Calculated properties

Compound; Space group; System; Theory; Remark; Result
H-terminated Si(111) with one H per top-layer Si atom; -; "etch step Br2(g) → Br (on a further H) + Br (on a further Si), with the surface's Si-Si and Si-H parted, which frees HBr (the first reaction of Br2 near the Si-Si back bond of (*Si)2SiBr2; once the site has reacted with 1 HBr), 1.15 nm^2 surface supercell"; r²SCAN+rVV10; not checked against measurements; "adsorption energy before reaction (negative if bound) -0.41 eV; reaction energy (from the separated reactants to the product) -0.09 eV"
TiN(100) (clean surface); -; "reaction [C4H4N]* + Ru(tmm)(CO)3 → [C4H4N]Ru(tmm)(CO)2* + CO (Ru(tmm)(CO)3 = tricarbonyl(trimethylenemethane)ruthenium) at a full inhibitor layer of pyrrole (bound by pyrrole → C4H4N* + ½ H2; 3.9 per nm²), less one molecule per cell,, surface cell area 1.78 nm², p = 10 Pa"; transition-state theory on r²SCAN+rVV10; "not checked against measurements; an unconfirmed saddle; with estimated vibrations"; "Arrhenius activation energy of the reaction from the adsorbed state (250 °C) 1.71 eV; log10 of the prefactor of the reaction from the adsorbed state in s⁻¹ (250 °C) 13.1; log10 of the rate constant of the reaction from the adsorbed state in s⁻¹ (250 °C) -3.4; log10 of the reverse rate constant in s⁻¹ (250 °C) 11.1; log10 of the reaction probability per collision (250 °C) -9.7"
the intermediate in the aqueous cleavage of the Si-O bond of Si(OSiH3)2(CH3)-OSiH3 (a cluster model of a low-k organosilicate) by OH⁻; -; "3 further explicit waters, etchant at 1 mol/L, associative path; at this point: adduct"; B3LYP-D4/C-PCM; -; Si-O distance (bond to the leaving group) 1.835 Å
aqueous [Ru(OH)4(H2O)2]⁻; -; octahedral, doublet; ωB97M-V/SMD//B3LYP-D4 with 12 explicit outer waters; -; mean total intrinsic atomic orbital charge on the outer waters -0.48 e
a free-standing (100) film of 6 cation layers cut from cubic (Fm-3m) HfO2; -; bare, held to its symmetry; one-shot HSE06 on r²SCAN+rVV10 orbitals and geometries; "this method missed its lab check; keeps its phase only while its symmetry is held; the k-mesh can miss a band edge"; ionisation energy (from the bulk band edge, mean of both faces) 8.82 eV
a-In–Ga–Zn–O with cation ratio In:Ga:Zn = 1:3:2; -; "Zn atom (bonded to 4 O; 3.75 Å from the defect) at an O vacancy (charge +2; the missing O was bonded to 3 Ga; nearest metals Ga at 2.3 Å, Ga at 2.6 Å, Ga at 2.8 Å, Ga at 2.8 Å and Zn at 2.9 Å)"; LAK on r²SCAN geometries; "such values missed their lab check; a learned potential made the glass"; quadrupole coupling C_Q of ⁶⁷Zn 16.9 MHz
gaseous AsH(OH); -; name: hydrido(hydroxo)arsenic; ωB97X-D3(BJ); -; "harmonic wavenumber (mode 1 of 6 in ascending order) 403 cm-1; harmonic wavenumber (mode 2 of 6 in ascending order) 701 cm-1; harmonic wavenumber (mode 3 of 6 in ascending order) 820 cm-1; harmonic wavenumber (mode 4 of 6 in ascending order) 1052 cm-1; harmonic wavenumber (mode 5 of 6 in ascending order) 2236 cm-1; harmonic wavenumber (mode 6 of 6 in ascending order) 3875 cm-1"
NbCl5 adsorbed on the clean Rh(111) surface; -; coverage 1.01 per nm², reacted: split into NbCl4 (on Rh) and Cl (on Rh), 1 Nb-Cl bond opened; rev-vdW-DF2; "the same calculation in r2SCAN+rVV10 missed its lab check; other products may be lower"; reactive adsorption energy from the gas (negative if exothermic) -3.75 eV
hydroxylated wurtzite ZnO(0001), with 5.6 bridging OH per nm²; -; "C atom (in C3H9Si; bonded to 3 H and Si; one of 3 alike) of the adsorbed product of the step O-H* + SiMe3(NMe2) → O-SiMe3* + HNMe2, coverage 0.92 per nm²"; HSE06 ΔSCF on r²SCAN+rVV10 geometries; "its lab check passed, but had no case like this; the slab has an unscreened polarization field; the slab's own field lowers the top's lines by roughly 0.2 eV against the substrate's; the product may have lower forms"; core-level C 1s binding energy (from the vacuum level of the adsorbate-free surface, calibrated to one measured line) 287.93 eV
an adlayer of CH3 on Ru(10-15); -; 1.35 nm² cell; rev-vdW-DF2; -; "mean adsorption energy per adsorbate (negative if bound) (0.7 per nm²) -2.63 eV; mean adsorption energy per adsorbate (negative if bound) (3.0 per nm²) -2.59 eV; mean adsorption energy per adsorbate (negative if bound) (4.4 per nm²) -2.42 eV; mean adsorption energy per adsorbate (negative if bound) (5.9 per nm²) -2.33 eV; mean adsorption energy per adsorbate (negative if bound) (7.4 per nm²) -2.27 eV; mean adsorption energy per adsorbate (negative if bound) (8.9 per nm²) -2.17 eV"
orthorhombic disilicon dinitride oxide (Si2N2O); #36; complex formed by an O-site vacancy and H in an interstitial position, charge -2, spin 1/2, about C1 symmetry, nucleus: Si with 1 O at 1.65 Å and 3 N at 1.69 to 1.76 Å, 3.4 Å from the atom with the most spin; PBEsol on HSE06 geometries; the isotropic part lacks core polarization; "isotropic ²⁹Si hyperfine coupling a -44.3 MHz; axial ²⁹Si hyperfine coupling b (A∥ = a + 2b) -1.24 MHz"
aqueous [In(C7H5O2)(H2O)5]²⁺; -; "pentagonal bipyramidal, singlet, ligand bound by 2 carboxyl O; ligand, in any protonation state: benzoate"; B3LYP-D4/C-PCM with 12 explicit outer waters; -; "mean bond length from In to the ligand's carboxyl O 2.345 Å; mean bond length from In to water 2.236 Å; number of hydrogen bonds donated to the outer waters 10; number of hydrogen bonds accepted from the outer waters 5"
(0001) face of alpha-quartz SiO2 bearing 9.7 fluorine atoms per square nanometer; -; etch step (*O)2SiF2 + COF2(g) → (*O)SiF3 + *OCOF (COF2 breaking the Si-O back bond), supercell cross-section 1.44 nm²; transition-state theory on rev-vdW-DF2//r²SCAN+rVV10; r2SCAN+rVV10 missed its lab check on barriers; "log10 of the rate of crossing the barrier in s⁻¹ (from the gas at 1 Torr, per free site, 25 °C) -35.1; log10 of the rate of crossing the barrier in s⁻¹ (from the gas at 1 Torr, per free site, 250 °C) -20.0; log10 of the rate of crossing the barrier in s⁻¹ (from the gas at 1 Torr, per free site, 600 °C) -11.7; log10 of the rate constant of crossing the barrier in s⁻¹ (from the adsorbed state, 25 °C) -27.3; log10 of the rate constant of crossing the barrier in s⁻¹ (from the adsorbed state, 250 °C) -11.1"
In dangling bond (back-bonded to two P and one O) near the HfO2/In-terminated InP(001) interface; -; 0.9 Å into the InP from interface 2, the lower cation-terminated (001) face of InP against HfO2, total charge 0, reaction: In• + H2 → In-H + H; r²SCAN+rVV10; "one path at one site in one model; the released atom ends up bonded, not free; not checked against measurements"; "forward barrier 1.75 eV; reverse barrier 0.48 eV; reaction energy (final less initial state) 1.28 eV"
Al(C2H5)I2(ads) → Al(C2H5)I(ads) + I(ads) on Al3Sc(111) with mixed Al/Sc termination; -; -; harmonic transition-state theory on r²SCAN+rVV10//rev-vdW-DF2; the same calculation in rev-vdW-DF2 missed its lab check on barriers; "log10 of the forward rate constant in s⁻¹ (200 °C) 10.8; log10 of the forward rate constant in s⁻¹ (300 °C) 11.2; log10 of the forward rate constant in s⁻¹ (400 °C) 11.4; log10 of the backward rate constant in s⁻¹ (300 °C, per site at unit coverages) 10.0; log10 of the reaction probability per collision from the gas (300 °C) 0.0"
aqueous cleavage of the Si-Si bond of SiH(OH)-SiH2 in the ring SiH(OH)(SiH2)3 (a cluster model of amorphous silicon) by HF; -; 3 extra explicit H2O, [etchant] = 1 M, associative pathway; ωB97M-V/SMD//B3LYP-D4; "this method missed its lab check; the change with temperature is unreliable"; "Gibbs energy barrier at 80 °C (largest rise from the reactants or any minimum reached first) 64.4 kJ/mol; log10 of the Eyring rate per bond in s⁻¹ (80 °C, 1 mol/L of etchant) 3.3"
a-In–Ga–Zn–O with cation ratio In:Ga:Zn = 4:2:3; -; "In atom (neighbours O at 2.02, 2.14, 2.16, 2.20 and 2.24 Å; nearest metal Zn at 2.99 Å; 2.41 Å from the defect) at an O vacancy (charge +1; the missing O was bonded to 4 In; nearest metals In at 2.2 Å, In at 2.3 Å, In at 2.4 Å, In at 2.5 Å and In at 3.2 Å)"; HSE06 on r²SCAN geometries; "a learned potential made the glass; it may ionize in a larger cell; this form is never the stable one in HSE06"; "net s spin on the atom (in its PAW sphere) 0.022 electrons; net p spin on the atom (in its PAW sphere) 0.013 electrons; net d spin on the atom (in its PAW sphere) 0.004 electrons"
amorphous InGaZnO4 (cooled at 3 K/ps); -; "In atom (neighbours O at 2.05, 2.14, 2.15, 2.15 and 2.31 Å; nearest metal Zn at 2.97 Å; 2.11 Å from the defect) with the most spin in its sphere at an O vacancy holding one H (charge 0; as H on metal; the missing O was bonded to 3 In; nearest metals In at 2.1 Å, In at 2.1 Å, In at 2.2 Å, Zn at 2.9 Å and Ga at 3.5 Å)"; r2SCAN meta-GGA; "not checked against measurements; a learned potential made the glass; it may ionize in a larger cell; this method's Ga and In couplings were 30 to 70% too small in two measured radicals; the isotropic part lacks core polarization; this form is never the stable one in HSE06"; "isotropic ¹¹⁵In hyperfine coupling 1143 MHz; principal ¹¹⁵In hyperfine value (smallest in size) 1098 MHz; principal ¹¹⁵In hyperfine value (middle in size) 1100 MHz; principal ¹¹⁵In hyperfine value (largest in size) 1230 MHz"
isolated neutral He–F atom pair; -; putative electronic ground state; scalar-relativistic r²SCAN; -; "highest occupied orbital energy (1.2 Å apart) -9.63 eV; highest occupied orbital energy (1.3 Å apart) -10.33 eV; highest occupied orbital energy (1.4 Å apart) -10.38 eV; highest occupied orbital energy (1.5 Å apart) -10.45 eV; highest occupied orbital energy (1.6 Å apart) -10.52 eV; highest occupied orbital energy (1.8 Å apart) -10.63 eV"
gaseous Ag(PF3); -; name: (trifluorophosphine)silver; r²SCAN-D4//ωB97X-D3(BJ); not checked against measurements; "vertical ionization energy 7.22 eV; adiabatic ionization energy 6.61 eV; vertical electron affinity 1.22 eV; adiabatic electron affinity 1.53 eV; anion vertical detachment energy 1.67 eV"
Si-terminated fluorite CoSi2(100) roughened by 0.5 monolayer of its own atoms on random lattice sites; -; 2 structures sampled and averaged, surface repeat unit of 113 Å²; LAK + Boltzmann transport; "the same calculation in r2SCAN missed its lab check on pure metals; the bare face reconstructs in this cell"; "diffuseness 1 - p of electron scattering (share of drift momentum lost, 0 if specular) 0.704; added resistivity times thickness per surface of a thick film 11.46 μΩ cm nm"
Br-loss channel forming SiHCl2⁻ in DEA to gaseous SiHCl2Br; -; -; CCSD(T)//ωB97X-D3(BJ); not checked against measurements; thermochemical threshold energy at 0 K 1.62 eV
bare NiAl(110); -; "Si atom (in H7NSi3; bonded to 3 H and N) of reacted trisilylamine (split into H7NSi3 (on Al and Ni) and 2 × H (on Ni)), coverage 1.08 per nm²"; RPBE ΔSCF on r²SCAN+rVV10 geometries; "not checked against measurements; other products may be lower"; core-level Si 2p3/2 binding-energy shift (relative to Si bonded to 3 H and N in gaseous SiH3(NSi2H6), after adding the adsorbate-free surface's work function) -1.46 eV
amorphous In-Ga oxide (In:Ga = 3:1); -; In atom (bonded to 6 O at 2.03 to 2.38 Å), defect-free, quenched sample 3; HSE06 on r²SCAN geometries; "such values missed their lab check, which had only other elements; a learned potential made the glass"; quadrupole coupling C_Q of ¹¹⁵In -209 MHz